1. α-quartz GeO$_2$ (space group No. 152), N dopant on an O site (N$_{O}$), spin state with total moment 1 μB for defect charge 0 and 0 μB for defect charge -1: DD-r2SCAN (remark: such values missed their lab check) Franck–Condon relaxation energy in charge state 0 after a vertical transition from charge state -1 1.19 eV, Huang–Rhys factor in charge state 0, starting from the geometry of charge state -1 31, ħω_eff, charge state q = 0, along the 0/-1 configuration coordinate 32 meV, Franck–Condon relaxation energy in charge state -1 after a vertical transition from charge state 0 1.22 eV, Huang–Rhys factor in charge state -1, starting from the geometry of charge state 0 30, ħω_eff, charge state q = -1, along the 0/-1 configuration coordinate 35 meV
2. zinc-blende ZnS (space group F-43m), Sn on S's site, with the pure elements as reservoirs: HSE (remark: not checked against measurements) formation energy at the VBM for charge state -1 7.51 eV, formation energy at the VBM for charge state -2 10.55 eV
3. reaction Cu(hfac)(cod)* + O* → Cu(cod)* + CF3C(O)2CHC(CF3)O* on Cu(111), cod: 1,5-cyclooctadiene, hfac: hexafluoroacetylacetonate: RPBE//rev-vdW-DF2 (remark: the saddle is only one stage's, and another may be higher; a lower minimum lies just before the saddle; DFT didn't follow the whole path) transition-state energy relative to the separately adsorbed reactants 0.67 eV
4. tungstenite (S$_2$W) (space group No. 194), N dopant on a S site (N$_{S}$), 2H polytype, at the measured lattice, charge 0, C3v symmetry, atom: the defect's N, with 3 W as neighbours: r²SCAN Einstein wavenumber ν̃_E in the stiffest direction with the remaining atoms held fixed 593 cm^-1, Einstein-oscillator wavenumber ν̃_E for one atom vibrating along its second-stiffest axis in an otherwise rigid lattice 588 cm^-1, lowest vibrational wavenumber from the single-atom partial Hessian (all other atoms frozen) 581 cm^-1
5. AlCpCl2 adsorbed on Al/Ru-terminated RuAl(110): rev-vdW-DF2 (remark: an adsorbate's ring lies on the surface, and has nearly left its metal) minimum Al-Al bond length between adsorbate and surface 2.60 angstrom, shortest Al–Ru bond length between adsorbate and surface 2.61 angstrom, shortest C–Ru bond length between adsorbate and surface 2.25 angstrom, shortest Cl–Ru bond length between adsorbate and surface 2.62 angstrom, Al–C bond length in the adsorbate 2.01 angstrom, longest C-C bond length in the adsorbate 1.53 angstrom
6. SiO$_2$ (amorphous, 4.1 surface OH per nm²), C atom (in a molecule with no bond to the surface; bonded to 3 H and Si; one of 3 alike) of intact adsorbed SiMe3(OH), coverage = 0.69/nm2: r2SCAN+rVV10 (remark: one small patch, and a learned potential made the glass; the surface is metastable, as it has a lower form) interatomic distance between bonded C and H atoms 1.09 angstrom, interatomic distance between bonded C and Si atoms 1.86 angstrom, Δz above the uppermost heavy atom of the adsorbate-free surface 0.6 angstrom
7. amorphous Ni36Al24N40, melt-quenched, begun with parallel moments: r2SCAN on PBEsol geometries (remark: some moments ended antiparallel, which may not be the lowest order; some light atoms bonded to each other; its elements have begun to separate, so it may depend on the cell's size; not fully relaxed; this functional tends to overestimate metals' moments; a learned potential made the glass) mean magnitude of the local magnetic moments 0.08 μB, maximum absolute atomic magnetic moment 0.87 μB
8. In-Ga-O in the amorphous phase (In:Ga at. ratio 2:1), hydroxyl's O at interstitial H (charge +1): HSE06 ΔSCF on r2SCAN geometries (remark: a learned potential made the glass; without the cell's charged background, about 0.2 eV higher per unit of positive charge; some sites include a lasting rearrangement of the glass) mean core-level binding-energy shift ΔE$_B$ of O 1s (3 sites bonded to 1 In and 1 Ga, zero at the O average of the defect-free film) 1.42 eV, mean core-level binding-energy shift ΔE$_B$ of O 1s (7 sites bonded to 1 In and 2 Ga, zero at the O average of the defect-free film) 1.68 eV
9. bilayer of GaSe-type GaInS2 (S-Ga-In-S from the bottom) on SnS2 in AbC BccB stacking, site letters run upward, cations lowercase and anions uppercase, layers constrained to equal in-plane lattice constants: rev-vdW-DF2 (remark: not checked against measurements) theoretical energy gap 0.9 eV
10. CH$_3$CHCHC on a tetragonal MoSi$_2$(110) surface terminated by both Mo and Si atoms: r2SCAN+rVV10//rev-vdW-DF2 (remark: the same calculation in rev-vdW-DF2 missed its lab check) energy of formation from CH$_4$(g) and H$_2$(g) 3.25 eV
11. reaction SiCl* → Cl* + Si* on Ru/Si-terminated CsCl-type RuSi(110) precovered with 14.4 Si per nm², cell cross-section 0.97 nm^2: optB88-vdW//rev-vdW-DF2 (remark: not checked against measurements; the surface itself rearranges; an adsorbed state may be short-lived) Δ$_r$E for separately adsorbed species -0.04 eV
12. B$_2$Ti(10$\bar{1}$1) surface (space group No. 191), AlB2-type structure, 16.3 Å slab, relaxed in the 1×1 cell, cut between atomic planes 1.36 Å apart, with B outermost on both sides, for the Ti atom 2.31 Å below the outermost atom: r²SCAN z − z$_{bulk}$ (z along the outward surface normal) -0.03 angstrom, displacement parallel to the surface from the ideal bulk site 0.01 angstrom, q$_{Bader}$ 1.51 e, minimum Ti-B distance 2.315 angstrom
13. wurtzite GaN, H-P pair (H$_{i}$–P$_{N}$), total magnetic moment 1 μB for q = 0 and 0 μB for q = -1, metastable configuration at q = 0: r2SCAN + one-dimensional multiphonon theory with HSE06 coupling (remark: one charge is never the lowest (negative U); other routes probably dominate; such values missed their lab check badly, and real capture can be far faster) hole trapping cross-section at 300 K, direct multiphonon mechanism, trap charge -1 before capture 2.6e-16 cm²
14. reaction HfCpNCl* + H* → HfCpN* + HCl* on Hf/N-terminated HfN(100): harmonic transition-state theory on RPBE//rev-vdW-DF2 (remark: only an estimate, as no saddle converged; a reactant or product has no intact minimum) log10 k$_{fwd}$ (s⁻¹ per site, unit coverages) at 200 °C -25.5, log10 k$_{fwd}$ (s⁻¹ per site, unit coverages) at 300 °C -18.8, log10 k$_{fwd}$ (s⁻¹ per site, unit coverages) at 400 °C -14.1
15. hafnon (HfO$_4$Si), Si-P pair (Si$_{Hf}$–P$_{Si}$), charge 0, spin 1/2, about C1 symmetry, nucleus: O with 1 Si at 1.59 Å and 1 Hf at 2.07 Å, 2.33 Å from the atom with the most spin: HSE ¹⁷O HFC principal value A$_{ii}$ (lowest in magnitude) -16.4 MHz, principal component of A(¹⁷O) with the second-largest magnitude -16.4 MHz, ¹⁷O principal hyperfine coupling constant (largest in magnitude) -30.6 MHz, core-polarisation term of the isotropic ¹⁷O HFCC 3.25 MHz
16. the reaction Ir(CH2CCH2)(CO)3* → Ir(CO)3* + CH2CCH2* on Ir(111) precovered with 6.2 CH3C per nm², 1.61 nm² cell: optB88-vdW//rev-vdW-DF2 (remark: the same calculation in rev-vdW-DF2 missed its lab check on clean surfaces' barriers) reverse barrier referenced to the products adsorbed separately 0.94 eV
17. wurtzite AlN (space group No. 186), Mn dopant on an Al site (Mn$_{Al}$), charge +1, spin 3/2, about Cs symmetry, nucleus: N with 1 Mn at 1.87 Å and 3 Al at 1.93 to 1.95 Å, 1.87 Å from the atom with the most spin, mean of 2 alike: r2SCAN on HSE06 geometries (remark: in a test radical the isotropic part was over 25% off the all-electron value) ¹⁴N isotropic hyperfine coupling constant -1.76 MHz, ¹⁴N dipolar HFCC A$_{dip}$ (A∥ = A$_{iso}$ + 2A_dip) -1.91 MHz
18. Ge (space group No. 227), C on Ge's site at the 90° Shockley partial, Burgers vector 1/6⟨112⟩, line along ⟨110⟩, glide plane (111), core structure: glide set, with the single-period reconstruction, one defect per 16.1 Å of line: r²SCAN distance between carbon and its closest atom in the bulk, charge 0 2.10 angstrom, Löwdin atomic charge on C in the bulk (q = 0) -0.61 e, relaxation volume in the bulk, charge state 0 -27.0 Å3
19. hydroxylated ($\bar{1}$11) surface of monoclinic HfO$_2$ with 2.3 terminal OH/nm² and 2.3 bridging OH/nm², band of the C-C stretch of CH2 bonded to C and Si (mixed with the C-C stretch of CH3 bonded to C; rock of CH3 bonded to C; the lower in wavenumber of 2 such; one mode per cell) at the reacting site after the step O-H* + Si(nPr)Cl3 → O-Si(nPr)Cl2* + HCl, supercell cross-section 1.3 nm²: GGA-PBEsol (remark: such values missed their lab check in r2SCAN+rVV10; the product may have lower forms) band position (harmonic approximation) 892 cm^-1
20. TiBr$_4$ adsorbed on the Al-terminated (110) face of Al$_3$Ti after preadsorption of 3.6 CH$_3$CH(CH$_2$)CH$_3$ species per nm², cell cross-section 1.4 nm^2: RPBE//rev-vdW-DF2 (remark: the same calculation in rev-vdW-DF2 missed its lab check on clean surfaces; the program warned about an electronic state; an adsorbed state may be short-lived; it binds differently on the clean surface) weakening of adsorption relative to the clean surface (positive if weaker) 1.37 eV
21. Aurivillius-phase Bi$_2$O$_9$SrTa$_2$ (space group No. 36), Cd dopant on a Ta site (Cd$_{Ta}$): r2SCAN with HSE06 band edges (remark: a further charge may be stable) maximum stable charge state 1 e, lowest stable charge state -3 e
22. BiSbTe$_3$ (space group No. 10), Pb dopant on a Bi site (Pb$_{Bi}$), ordered structure, atoms exchanged with the bulk elements: rev-vdW-DF2 with HSE06 band edges (remark: an unsure finite-size correction; not checked against measurements) formation energy with the Fermi level at midgap -0.20 eV, most stable charge state with the Fermi level at midgap -1 e
23. zinc-blende CSi, Co dopant on a Si site (Co$_{Si}$), 3C polytype, charge 0, spin 1/2, about Cs symmetry, nucleus: Si with 4 C at 1.88 to 1.90 Å, 3.08 Å from the atom with the most spin, mean of 2 alike, the lower in isotropic coupling's size of 2 such: DD-PBE0 on HSE06 geometries (remark: the isotropic part lacks core polarization) Fermi-contact hyperfine coupling a for silicon-29 -6.07 MHz, ²⁹Si anisotropic HFCC A$_{aniso}$ (A∥ = A$_{iso}$ + 2A_aniso) -0.54 MHz
24. reaction Ni(EtCp)2* → Ni(EtCp)* + (EtCp)* on Al/Ni-terminated NiAl(110) precovered with 4.9 C2H5 per nm², cell cross-section 1.64 nm^2: optB88-vdW//rev-vdW-DF2 (remark: the same calculation in rev-vdW-DF2 missed its lab check on clean surfaces' barriers; only an estimate, as no saddle converged; the clean surface's value is doubtful) E$_{TS}$(covered) − E$_{TS}$(clean), both relative to the gas phase 1.00 eV
25. F-decorated V_N near the interface between Al$_2$SiO$_5$ and GaN(0001), Al$_2$SiO$_5$/GaN interface 1, gallium-polar (0001) orientation of the GaN, 1.5 Å into the GaN: HSE (remark: one site in one model) total spin magnetisation in charge state +2 0.00 μB, d$_{min}$ of the F atom (bond to Ga, q = +2) 2.036 angstrom, atomic charge of F in the intrinsic atomic orbital basis, charge state +2 -0.45 e
26. layered hexagonal (held flat) Al0.75Sc0.25N with Zn on 4.17% of the cation sites and Zr on 4.17% of the cation sites, stress-free, one quasi-random Al32Sc12Zr2Zn2N48 cell: r2SCAN+rVV10 effective coordination number of zinc 4.4, average length of bonds to Zn 2.098 angstrom, effective coordination number of nitrogen 4.5, average length of bonds to N 2.007 angstrom
27. solid Ca(C11H14F6NO3)2 (C11H14F6NO3 has SMILES CCOCCOCCN=C(C=C([O-])C(F)(F)F)C(F)(F)F), molecular crystal, space group P21, 4 formula units per primitive cell, hypothetical, built from the Ba analogue's crystal structure with Ba swapped out: r2SCAN-D4//rev-vdW-DF2 (remark: the same calculation in rev-vdW-DF2 missed its lab check on differences between like compounds) E$_{sub}$ (no ZPE or thermal corrections) 126.8 kJ/mol, enthalpy of sublimation at 298 K, estimated as the static sublimation energy minus 2RT 121.8 kJ/mol, D4 vdW part of the vibrationless sublimation energy 94.7 kJ/mol
28. Cl_O defect in a-In-Ga-O (In/Ga = 3/1), replacing O that was bonded to In at 2.15, 2.16, 2.17 and 2.21 Å, Fermi energy at the conduction band edge, with respect to ½Cl$_2$ and ½O$_2$: DD-PBE0 (remark: a learned potential made the glass; not checked against measurements; one site in one model; includes a lasting rearrangement of the glass) ΔE$_f$ (charge +1) 2.18 eV
29. wurtzite ZnO (space group P63mc), Tc on Zn's site, charge +1, spin 2, about Cs symmetry, nucleus: O with 3 Zn at 1.95 to 1.98 Å and 1 Tc at 2.19 Å, 2.19 Å from the atom with the most spin: r2SCAN on HSE06 geometries ¹⁷O C$_Q$ -0.88 MHz, spin-up minus spin-down electron count in the atom's Voronoi cell 0.162 electrons
30. first intermediate in the aqueous cleavage of the Si-N bond of Si(NH2)2(OH)-NH2 (a cluster model of silicon nitride) by HO2⁻ (keeping its O-O bond), 3 further explicit waters, etchant at 1 mol/L, associative path; at this point: adduct: ωB97M-V/SMD//B3LYP-D4 Wiberg bond index (WBI) for the Si-N bond to the departing group 0.71, central Si atomic charge (IAO) 1.73 e, IAO charge q(N) of the leaving atom -1.00 e
31. ZrO$_2$, tetragonal, S.G. P42/nmc, cation sites 12.5% La and 6.25% Mo, σ = 0, single SQS configuration, Zr$_{26}$La$_4$Mo$_2$O$_{64}$: GGA-PBEsol (remark: the same calculation in r2SCAN+rVV10 missed its lab check; the tetragonal cell is distorted, and is tetragonal only on average) average clamped static dielectric constant 50.4, smallest principal static relative permittivity, strain-clamped 25.0, intermediate principal clamped static permittivity ε^S 48.5, highest principal static relative permittivity at constant strain 77.6
32. the reaction HCOOH* → CHOH* + O* on Ru(0001) precovered with 2.9 CH2CHCH2 per nm², 1.02 nm² cell: r2SCAN+rVV10//rev-vdW-DF2 (remark: the same calculation in rev-vdW-DF2 missed its lab check on clean surfaces' barriers) transition-state energy relative to the adsorbed reactant 0.70 eV, E$_{TS}$(covered) − E$_{TS}$(clean), both relative to the gas phase 0.20 eV